{"compound": "thermal ALD, film: NiSi, starting surface: NiSi(111), mixed Ni/Si termination, pulse sequence: Ni(CO)₄, SiH₃N(CH₃)₂", "system": "doses: 10 Pa for 2 s then 100 Pa for 10 s, with 5 s purges", "method": "a mean-field microkinetic model on optB88-vdW//rev-vdW-DF2 (worse than guessing on published processes)", "remark": "this model missed its lab check; growth from the precursor alone may be false; the model has no sink for the precursor's carbon, so any that stays limits growth; saturation is unsure, as dense layers rebuild the surface; no growth of NiSi, with solid C favoured; that may be false, as this functional puts deposition too far uphill", "net Ni growth per cycle (300 °C) [atoms/nm²]": 0.00, "net Si growth per cycle (300 °C) [atoms/nm²]": 0.00, "net Ni growth per cycle (400 °C) [atoms/nm²]": 0.00, "net Si growth per cycle (400 °C) [atoms/nm²]": 0.00}
{"compound": "2H-WS2", "space_group": "P63/mmc", "system": "interstitial F", "method": "r2SCAN+rVV10", "Bader charge of the F atom (defect charge -1) [e]": -0.72}
{"compound": "hydroxylated β-Ga₂O₃(010) at a terminal OH coverage of 5.8 nm⁻² and a bridging OH coverage of 5.8 nm⁻²", "system": "N atom (in C6H18HfN3; bonded to 2 C and Hf; one of 2 alike) of the adsorbed product of the step O-H* + Hf(NMe2)4 → O-Hf(NMe2)3* + HNMe2, surface coverage 0.73 nm⁻²", "method": "r2SCAN ΔSCF on r2SCAN+rVV10 geometries", "remark": "its lab check passed, but had no case like this; the product may have lower forms", "core-level N 1s binding energy (from the vacuum level of the adsorbate-free surface, calibrated to one measured line) [eV]": 402.04}
{"compound": "aqueous one-electron redox couple [WO(OH)₂(H₂O)₃]⁺, H⁺/[W(OH)₃(H₂O)₃]⁺", "method": "PBE0-D3(BJ)/SMD//B3LYP-D4 with no outer waters", "remark": "the same calculation in ωB97M-V/SMD missed its lab check; the method's mean absolute error on like measurements is 0.38 V", "standard reduction potential vs SHE [V]": -0.67}
{"compound": "amorphous multicomponent oxide with In, Ga and Zn cations in a mole ratio of 4:2:3", "system": "O atom (bonded to 2 In and 2 Ga; 3.05 Å from the defect) at an O vacancy holding two H (charge +2; as one H on metal and a hydroxyl; the missing O was bonded to 3 In and 1 Zn; nearest metals In at 2.0 Å, Zn at 2.1 Å, In at 2.3 Å, In at 2.7 Å and Ga at 3.1 Å)", "method": "LAK on r2SCAN geometries", "remark": "such values missed their lab check; a learned potential made the glass", "quadrupole coupling C_Q of ¹⁷O [MHz]": -1.91}
{"compound": "amorphous Ga-Zn oxide (Ga:Zn = 1:1)", "system": "O atom (bonded to 1 Ga and 2 Zn; 1.73 Å from the defect) at interstitial H (charge +1; as a hydroxyl; nearest metals Ga at 2.4 Å, Ga at 2.6 Å, Zn at 2.6 Å, Zn at 2.6 Å and Zn at 2.6 Å)", "method": "LAK on r2SCAN geometries", "remark": "such values missed their lab check; a learned potential made the glass; includes a lasting rearrangement of the glass", "quadrupole coupling C_Q of ¹⁷O [MHz]": 3.67}
{"compound": "gaseous SnH2(thf)", "system": "name: dihydrido(tetrahydrofuran)tin", "method": "ωB97X-D3(BJ)", "shortest Sn-H distance (center to ligand) [Å]": 1.769, "longest Sn-H distance (center to ligand) [Å]": 1.779, "Sn-O distance [Å]": 2.335, "H-Sn-H angle [degrees]": 92, "smallest H-Sn-O angle [degrees]": 84, "largest H-Sn-O angle [degrees]": 85}
{"compound": "rock-salt ZrN", "space_group": "#225", "system": "Sn incorporated on the Zr sublattice (SnZr)", "method": "PBEsol", "remark": "not checked against measurements", "change in formation energy at a hydrostatic volume change of -1.5% [meV]": 72, "change in formation energy at a hydrostatic volume change of +1.5% [meV]": -83, "change in formation energy at -2% biaxial strain in the (001) plane [meV]": 122, "change in formation energy at +2% biaxial strain in the (001) plane [meV]": -212, "change in formation energy at -1% strain under uniaxial stress along [100] [meV]": 30, "change in formation energy at +1% strain under uniaxial stress along [100] [meV]": -39}